Calculated properties

We ran DFT (r2SCAN) on Ni5Pt4Cu [C2/m] and found that its resistivity times mean free path along worst axis is 11.4 ×10⁻¹⁶ Ω m² and its spin polarisation of current is 48 %.